According to r2SCAN+rVV10 on rev-vdW-DF2 geometries, an ordered monolayer of C6H6O (R-OH → RO* + H*, R = phenyl, H* on a surface anion) on bare Ga2O3(010) in its β phase (Γ = 2.91 molecules nm⁻², 2/cell) (remark: not checked against measurements; the uncoated surface has a lower, rebuilt form) has a per-molecule reaction energy ΔEr (from the uncoated surface and gaseous reactant, ΔEr < 0 favorable) of -2.52 eV.
According to HSE06+D3(BJ)//r2SCAN+rVV10, a 2-atom Ni nanocluster on a single-layer 1T-PtSe2 nanosheet (adsorption only, no surface reaction) (remark: the same calculation in r2SCAN+rVV10 missed its lab check; rests on an intact structure that is metastable against reacting with the surface) has a heaped or upright minus flat-lying energy difference of 0.51 eV.
According to r²SCAN, polar orthorhombic (Pca21) Hf0.5Zr0.5O2 ((101) thin film, in-plane biaxial strain +3%, one Hf16Zr16O64 quasirandom supercell, homogeneous ferroelectric switching along the Pbcm path in which O²⁻ penetrates the cation planes) (remark: the same calculation in r2SCAN+rVV10 missed its lab check; real films switch at far lower fields) has an intrinsic coercive field from max. dE/dP along the path, forward switching of 18.7 MV/cm and a backward intrinsic coercive field (maximum-slope estimate from the switching path) of 18.6 MV/cm.
At the r²SCAN level, a Zn atom (bonded to 4 O at 1.93 to 2.08 Å) in amorphous Ga-Zn mixed oxide with a molar Ga-to-Zn ratio of 1:5 (quenched, defect-free, sample ID 7) (remark: such values missed their lab check; a learned potential made the glass) shows a ⁶⁷Zn quadrupolar coupling constant C_Q of 28.5 MHz and an electric-field-gradient (EFG) asymmetry η of 0.48.
At the r²SCAN level, a complex of an In-for-Hf substitution and a S-for-O substitution in monoclinic HfO2 (ground-state structure at each charge state q) (remark: not checked against measurements) shows a lowest principal value of the defect elastic dipole, q = +3, Fermi energy at the valence-band maximum (expansion positive) of 9.4 eV, a second-largest principal value of the elastic dipole tensor Pij at q = +3 with the Fermi level at the valence band edge (positive sign for expansion) of 19.5 eV and a highest elastic dipole principal value for the defect with charge +3, Fermi level at the top of the valence band (expansion positive) of 29.8 eV.
At the r2SCAN+rVV10 level, the band of the bend of OH bonded to La (one mode per cell) at the reacting site after the step La-O-H* + HfCl4 → La-O-HfCl3* + HCl (earlier: LaCp3 binds at O-H and loses Cp as CpH, then H2O replaces the grafted group's Cp with OH, releasing CpH (twice)) on alpha-cristobalite SiO2 (101) surface carrying 4.9 × 10¹⁴ single silanols/cm² (A_cell = 1.6 nm²) (remark: not checked against measurements; the product may have lower forms; less sure, as it couples to atoms that were held) shows a per-cell infrared absorption intensity for light polarized normal to the surface of 0.9 km/mol.
According to rev-vdW-DF2, OH* on hfac-precovered Ir(111) (1.9 hfac/nm²) (1.61 nm² cell, hfac: hexafluoroacetylacetonate) (remark: this method missed its lab check on clean surfaces; the layer rearranges into a higher form than its reference, and a lower one may exist) has a formation energy ΔEf with respect to gaseous H2O and H2 of 0.13 eV.
According to HSE06 on r2SCAN geometries, an O atom (bonded to 3 In and 1 Ga; 2.06 Å from the defect) at an O vacancy holding one H (charge -1; as H on metal; the missing O was bonded to 2 In and 2 Ga; nearest metals Ga at 1.9 Å, In at 2.1 Å, In at 2.2 Å, Ga at 2.3 Å and Ga at 3.6 Å) in amorphous In-Ga mixed oxide with a molar In-to-Ga ratio of 1:1 (remark: such values missed their lab check; a learned potential made the glass; metals trap two of the electrons, and in HSE06 such forms are almost never as stable as charge +1; the sign means little, as η is near 1) has a ¹⁷O NMR quadrupolar coupling parameter C_Q of -2.71 MHz.
At the rev-vdW-DF2 level, Rh(COD)(Cp)(ads) → Rh(cyclo[CCHCHCHCH])(COD)(ads) + H(ads) on Rh(211) (cod: 1,5-cyclooctadiene) (remark: this method missed its lab check; an adsorbate's ring lies on the surface, and has nearly left its metal) shows an activation barrier relative to the adsorbed reactant of 0.47 eV.
According to r²SCAN, a Cr-for-Zn substitution in cubic ZnSe (net spin moment: 3 μB for charge +1, 4 μB for charge 0) (remark: this method missed its lab check) has a (+/0) level relative to the valence band maximum of 0.50 eV and a (+/0) level's depth below the conduction band minimum of 1.38 eV. In the lab, ZnSe (F-43m) shows a defect level above the valence band of 0.46 eV (for Cr, donor (0/+), substitutional on cation site).
At the BEEF-vdW on rev-vdW-DF2 geometries level, an ordered monolayer of the thiol C6HF5S (R-SH → RS* + ½ H2, R = pentafluorophenyl) on bare Mo(110) (3.58 molecules per nm², 2 per cell) (remark: not checked against measurements) shows a per-molecule reaction energy ΔEr (from the uncoated surface and gaseous reactant, ΔEr < 0 favorable) of -2.49 eV and a work function of the bare surface of 4.80 eV.
At the TASK level, a Ge dangling bond (backed by two Si and one Ge) with added OH near the interface of SiO2 on relaxed Si0.5Ge0.5(001) (0.9 Å from interface 1 on the Si0.5Ge0.5 side) (remark: one site in one model; shallow levels aren't counted; a lower structure may be missing) shows a charge state with the lowest formation energy at every Fermi level in the Si0.5Ge0.5 gap of 0.00 e.